Hf2GeTeS4 (P3m1) / hybrid DFT (HSE06) / volume: 28.3 Å³/atom
Bi₅Ge₂O₁₂ (C2/m) / DFT (r2SCAN) / density: 8.68 g/cm³ / energy above competing phases: 87 meV/atom / cohesive energy: 4.19 eV/atom / states at Fermi level: 0.12 per eV per atom
MnV₂Si₆ (C222) / DFT (r2SCAN) / volume: 12.1 Å³/atom
Al₄BeB₂O₁₀ (Pc) / DFT (r2SCAN) / formation energy: -3.00 eV/atom
NiLa₄Li (F4̄3m), (311)-oriented surface, spin-unpolarized / DFT (r2SCAN) / surface energy: 0.79 J/m2
MgRhSn2 (Pnma) / DFT (r2SCAN) / density: 7.43 g/cm³ / energy above competing phases: 42 meV/atom / cohesive energy: 3.78 eV/atom / states at Fermi level: 0.30 per eV per atom
VNb₇N₁₂ (Pm) / DFT (r2SCAN) / bulk modulus: 316 GPa
rhombohedral alite (Ca₃SiO₅) / an estimate of Ce³⁺'s light (r2SCAN+U ΔSCF and a learned potential's force constants) / estimated Stokes shift of Ce³⁺: 0.48 eV / estimated width of each of Ce³⁺'s two emission bands at 300 K: 278 meV
GaScO₃ (R3̄) / HSE06+D3 / calculated band gap: 6.31 eV
V₂SrO₅ (Pmmn), (031)-oriented surface / DFT (r2SCAN) / surface energy: 0.99 J/m2
GaMg₆AgS₈ (Cm) / hybrid DFT (HSE06) / formation energy: -1.31 eV/atom
Cd₃Mg₃Cs₄Te₈ (I222), (001)-oriented surface / r2SCAN+rVV10 / surface energy: 0.34 J/m2